First-principles data

r2SCAN+rVV10 gives the reaction BH2* + H* → BH* + H2(g) (elimination from an adsorbed fragment; the group's H leaves with the other site's H) at two neighbouring rebonded atoms at a step's foot (Si-BH2 and Si-H) on otherwise H-covered Si(001)-2×1 with rebonded SB steps (4.73 nm² cell) (remark: a state with two lone dangling bonds may have a lower, spin-polarized form; other bonds change too; the initial surface has a lower form; the path's product lies well above the lowest; the surface rearranged as it relaxed) a ZPE(separated products) − ZPE(initial state) of -0.16 eV. r2SCAN+rVV10 predicts that the etch step (*Ge)2GeCl2 + HCl(g) → (*Ge)GeCl3 + *GeH (HCl breaking the Ge-Ge back bond; once the site has reacted with 1 HCl) on Ge(111) with one Cl on each top Ge atom (1.25 nm² cell) (remark: includes the strain of a crowded layer; other bonds change too; the product isn't quite the equation's) has a ΔE$_{ZPE}$ for the reaction, from isolated reactants to product of 0.01 eV. r2SCAN+rVV10 gives the reaction Cl* + H* → HCl(g) (recombinative desorption) at the two atoms of one dimer (Si-Cl and Ge-H) on H-terminated Si$_{0.5}$Ge$_{0.5}$(001)-(2×1) apart from the reaction site, pseudomorphically strained to Si (−2.0%) (2.36 nm² cell) (remark: one random arrangement of the alloy) a ZPE(separated products) − ZPE(initial state) of -0.07 eV. r2SCAN+rVV10 predicts that the reaction BH2* → BH* + H* (decomposition of an adsorbed fragment; the group's H moves to a surface C atom that is bonded to its site) at two bonded surface atoms (Si-BH2 and bare C) on otherwise H-covered 4H-SiC(11-20) (1.07 nm² cell) (remark: other bonds change too; the initial surface has a lower form; the surface rearranged as it relaxed) has a change in zero-point energy on reaction of 0.02 eV.